Computed values

| compound | space group | system | theory | result |
|---|---|---|---|---|
| SmMnO3 | Pnma | - | r²SCAN+U | averaged Sm self-IFC 213 N/m; averaged Mn self-IFC 325 N/m; averaged O self-IFC 171 N/m |
| Sc6Sn2O | P-3m1 | - | DFT (r2SCAN) | rms atomic displacement of scandium per Cartesian direction at 0 K 0.047 Å; rms atomic displacement of tin per Cartesian direction at 0 K 0.037 Å; rms atomic displacement of oxygen per Cartesian direction at 0 K 0.058 Å |
| bulk Janus 3R-MoSeS | - | temperature: 300 K | r²SCAN+rVV10 | median group velocity vg of the heat carriers in the direction of maximum thermal conductivity 2.8 km s⁻¹; median lifetime of heat-carrying phonons along the direction of highest thermal conductivity 30 ps |
| YCo2Si2 | I4/mmm | - | DFT (r2SCAN) | highest phonon energy ħω_max 50 meV |
| BaZnCr2O8 | R-3 | mobile holes (h⁺) | HSE06+SOC | thermoelectric power (TEP) at room temperature with doping of 1e+18 per cubic centimetre 782 μV/K; thermoelectric power (TEP) at room temperature with doping of 1e+19 per cubic centimetre 584 μV/K; thermoelectric power (TEP) at room temperature with doping of 1e+20 per cubic centimetre 386 μV/K; thermoelectric power (TEP) at room temperature with doping of 1e+21 per cubic centimetre 187 μV/K |
| La4O4Se3 | Amm2 | - | DFT (r2SCAN) | ε∞ 7.12; ε_ionic 16.6; refractive index n 2.67; optical birefringence 1.087; reflectance in the transparent region below the gap 0.207; electronic polarizability αe 37.3 Å³ per formula unit |
| SrAs2S4 | P1 | - | r²SCAN+rVV10 | specific heat capacity at constant volume cV (T = 298 K) 0.438 kJ/(kg K) |
| SnSe2 | Fd-3m | conduction electrons | HSE06+SOC | thermoelectric power (TEP) at 900 K with doping of 1e+18 per cubic centimetre -405 μV/K; thermoelectric power (TEP) at 900 K with doping of 1e+19 per cubic centimetre -397 μV/K; thermoelectric power (TEP) at 900 K with doping of 1e+20 per cubic centimetre -212 μV/K; thermoelectric power (TEP) at 900 K with doping of 1e+21 per cubic centimetre -68 μV/K |